Relaxed structures from a DFT study of an extra O atom in amorphous Ni50Ta50

They can include metastable forms, forms that only their symmetry keeps from distorting, and reference structures, such as a clean host or a free molecule. Many lattices were held, and may come from another functional. Learned potentials proposed many of the starting structures, and made any amorphous part.

A cell of the glass after its guest was taken out (50 Ni and 50 Ta atoms), relaxed in r2SCAN:
100
Lattice="11.3587 0.1628 0.0376 0.1632 11.0991 -0.0544 0.038 -0.0547 11.3577" pbc="T T T"
Ni 2.944 8.114 0.559
Ta 1.138 10.043 0.564
Ni 5.623 10.85 0.738
Ni 5.084 3.55 0.817
Ta 8.387 3.749 0.754
Ta 5.444 8.289 0.762
Ta 3.407 1.193 1.303
Ta 4.114 5.72 1.339
Ta 7.951 10.078 1.414
Ta 10.863 5.67 1.483
Ta 8.1 6.726 1.707
Ni 0.955 7.591 1.674
Ni 0.703 1.085 1.797
Ta 1.587 3.41 1.81
Ni 9.988 8.482 1.778
Ni 8.707 1.46 2.008
Ta 6.348 1.772 1.996
Ni 10.431 10.751 1.96
Ni 10.445 3.149 2.058
Ni 3.642 9.979 2.089
Ni 1.822 5.636 2.696
Ni 6.412 4.715 2.772
Ni 3.194 7.68 2.908
Ni 5.915 9.774 2.955
Ni 9.077 4.959 3.132
Ta 4.292 3.2 3.319
Ta 1.094 9.484 3.289
Ta 5.696 7.332 3.457
Ni 8.078 8.643 3.473
Ni 4.736 0.675 3.798
Ta 2.23 1.034 3.882
Ni 4.042 5.544 3.929
Ta 10.38 7.19 3.865
Ta 10.694 1.273 3.989
Ta 7.829 11.14 3.998
Ta 8.387 2.904 4.087
Ta 11.246 4.229 4.231
Ni 7.783 6.482 4.323
Ni 10.037 9.984 4.256
Ni 2.245 3.859 4.446
Ta 3.825 9.442 4.593
Ni 6.166 2.406 4.826
Ta 1.93 6.601 5
Ni 6.338 8.984 5.313
Ni 0.311 8.453 5.384
Ta 6.121 4.971 5.508
Ni 3.833 2.173 5.617
Ni 4.404 7.145 5.79
Ni 1.306 2.044 5.959
Ta 9.052 5.389 6.005
Ta 9.034 8.726 6.041
Ta 0.6 10.789 6.094
Ta 5.764 0.245 6.174
Ni 10.274 2.904 6.187
Ni 3.254 11.109 6.249
Ta 8.839 0.74 6.365
Ta 3.612 4.487 6.474
Ni 2.46 8.684 6.546
Ni 11.032 6.635 6.59
Ni 7.87 3.193 6.668
Ni 6.994 7.126 6.723
Ta 0.993 4.344 6.835
Ta 5.614 2.801 7.644
Ni 7.24 9.532 7.563
Ta 4.752 8.702 7.707
Ni 5.087 6.06 7.874
Ta 0.158 8.524 7.903
Ta 2.547 6.613 8.032
Ta 2.93 2.023 8.132
Ta 10.071 4.556 8.312
Ni 2.351 10.452 8.332
Ni 4.594 0.076 8.385
Ni 6.978 0.742 8.432
Ta 11.292 1.751 8.378
Ta 7.332 5.04 8.41
Ta 8.957 7.418 8.547
Ta 9.414 10.572 8.695
Ni 1.755 4.095 9.052
Ni 0.254 6.157 9.087
Ta 8.674 2.427 9.186
Ni 6.495 7.544 9.201
Ta 4.314 4.527 9.615
Ni 1.872 8.245 9.748
Ni 0.38 10.29 9.661
Ni 4.169 7.165 10
Ta 6.71 9.907 9.999
Ta 4.982 1.589 10.335
Ni 6.683 3.318 10.319
Ta 3.71 9.986 10.431
Ta 1.734 1.237 10.463
Ni 9.299 5.722 10.611
Ta 11.246 3.774 10.716
Ta 10.816 7.876 10.864
Ta 1.894 5.897 11.032
Ni 8.153 8.024 10.973
Ni 9.636 9.988 11.036
Ni 7.572 0.929 11.068
Ni 2.854 3.322 11.098
Ta 6.493 5.755 11.083
Ta 10.255 1.246 11.266
